## orthorhombic copper germanate in Pmma, #51, Ru_Ge, 12.5% Ru-doped
rVV10 results
remark: not the ground state
calculated electronic gap between occupied and empty levels: 0.000 eV

## Cu2Sb3 in R-3c
DFT-PBEsol results
K_0: 84 GPa

## PtAgCu8Al2 in P1, Li substituting for Ag, 1 in 4
HSEsol results
N(E) within ~0.4 eV of E_F: 0.221 states/eV per atom

## orthorhombic strontium peroxide in Cmcm, #63, (100) face, 7.7 Å thick film
hybrid DFT (HSE06) results
ionisation energy: 5.08 eV

## orthorhombic TaIrSi in Pnma, #62, Ag_Ta, 1 in every 8 substituted
HSEsol results
N(E) within ~0.4 eV of E_F: 0.261 states/eV per atom

## triclinic RbK₂Br₃ in P1, #1
DFT (LDA) results
excess enthalpy over a mechanical mixture of R3m RbBr and R3m KBr: 4.846 meV per atom

## Zr2V3Ir in R-3m, Pt substituting for Ir, 25% Pt
MGGAC results
remark: doubtful: the average over energy may be far from the value at the Fermi level itself, and can even change the other way
N(E) within ~0.4 eV of E_F: 0.747 states/eV per atom

## rhombohedral AgCuNiSn in R3̄m, #166
DFT-PBEsol results
enthalpy of formation: -0.02 eV atom⁻¹

## hexagonal IrGa₂ in P6̄2m, #189, neutral V_Ga (12-fold site), Ga-rich limit, 27-atom supercell
SevenNet-0 (machine-learned potential) results
defect formation enthalpy ΔH_f: 1.04 eV

## YTlGeBr₆, film, in (112̄0) orientation,, thickness: approx. 14 Å, indexing: ordered cell, substitution: I for outermost Br
DFT-PBEsol results
ionisation energy: 6.33 eV

## trigonal TaPt₂S₃Se₃ in P3m1, #156, neutral V_Pt (site 2 of 2), relative to the pure elements, supercell of 36 atoms
rVV10 results
defect formation enthalpy ΔH_f: 3.20 eV

## tetragonal CoPd₂CuO in P4/mmm, #123
DFT-PBEsol results
remark: doubtful: the cell and its end members may not have kept one structure
excess enthalpy over a mechanical mixture of Pm3̄m Pd₃CuO and Pm3̄m Co₃CuO: -31.17 meV per atom

## TaNbO5 in P2/m, neutral Ta-on-Nb antisite, 28-atom cell, from the pure elements
hybrid DFT (HSE06) results
remark: doubtful: it includes the strain energy of another functional's geometry
defect formation enthalpy ΔH_f: -0.77 eV

## monoclinic Pd₅In₆ in C2/m, #12, neutral V_Pd (site 2 of 3), 33 atoms per supercell
DFT (r2SCAN) results
average outward relaxation of the first-neighbor shell around the defect: -0.045 Å
maximum host-atom displacement: 0.088 Å

## monoclinic TlFeSe₂ in C2/m, #12, (100) face, 15.4 Å thick film
DFT-PBEsol results
remark: not the ground state; doubtful
surface energy γ: 0.23 J/m2

## tetragonal TaW₂Mo in P4mm, #99, (110) face, 4.5 Å thick film
PBEsol+DMFT results
largest long-lived d-shell local moment in the paramagnetic state: 0.166 μ_B
largest instantaneous d-electron local moment: 1.773 μ_B
quasiparticle mass enhancement: 1.046

## tetragonal WFePt₂ in P4/mmm, #123, (110) face, 5.8 Å thick film
DFT-PBEsol results
net spin moment: 0.78 Bohr magnetons per atom

## tetragonal CaCuO₂ in P4/mmm, #123, Ru_Cu, 1 in every 8 substituted
DFT-PBEsol results
N(E) within ~0.4 eV of E_F: 0.218 states/eV per atom
spin polarization near E_F: -18.80 %
net μ_spin per cell: 3.388 μ_B

## Pt5CdP in P4/mmm, Al substituting for Cd, 1 in 4
MGGAC results
N(E) within ~0.4 eV of E_F: 0.337 states/eV per atom

## hexagonal MgSc₂N in P6₃/mmc, #194, (112̄0) face, 8.0 Å thick film
HSEsol results
electron work function: 3.31 eV

## CoAsO4 in C2/m
sX-LDA results
calculated minimum direct band gap: 5.195 eV

## tetragonal BaYPt₂ in P4/mmm, #123
DFT-PBEsol results
volume per atom: 23.4 Å³ per atom

## LiGaSeS in I212121
DFT (r2SCAN) results
volume per atom: 21.5 Å³ per atom

## monoclinic CsNaCuP in P2₁/m, #11
DFT (r2SCAN) results
lattice constant a: 6.492 Å
b lattice parameter: 5.276 Å
unit-cell parameter c: 6.736 Å

## tetragonal CaNiO₃ in I4/mcm, #140, (100) face, 7.6 Å thick film
hybrid DFT (HSE06) results
calculated electronic band gap: 0.00 eV

## Ag2VPO6 in C2/m, Hf substituting for V, 1 in 4
vdW-DF-C09 results
net μ_spin per cell: 0.997 μ_B
largest local magnetic moment (spin contribution): 0.292 μ_B

## orthorhombic TiTaMo₂ in Cmcm, #63, (001) face, 9.0 Å thick film
TM results
N(E) within ~0.2 eV of E_F: 1.012 states/eV per atom

## tetragonal Sc₄ZrPd₅ in P4/mmm, #123, (101) face, 9.5 Å thick film
SG4 results
N(E) within ~0.2 eV of E_F: 0.807 states/eV per atom

## orthorhombic HfTaGe in Pnma, #62
BEEF-vdW results
volume per atom: 18.3 Å³ per atom

## orthorhombic Tl₂O₂ClBr in Pmm2, #25, freestanding sheet, number of layers: 2
MS1 results
electron effective mass m*: 0.31 m_0

## monoclinic Sn₂GeS₂Se₄ in C2/m, #12, freestanding sheet, number of layers: 2
HSE06+D3 results
cleaving energy: 0.23 J/m2

## TaMo₃ReS₁₀, freestanding sheet
DFT (r2SCAN) results
calculated maximum bandgap in the neighbourhood of the Fermi energy: 0.582 eV
calculated electronic gap between occupied and empty levels: 0.582 eV